Simulation summary

LDA predicts that Al_Zn (3-fold site) in Y₂Zn₅Si (space group No. 11) (substitution level 1/20) (remark: doubtful: it includes the strain energy of another functional's geometry) has a substitution energy E_sub of -0.23 eV.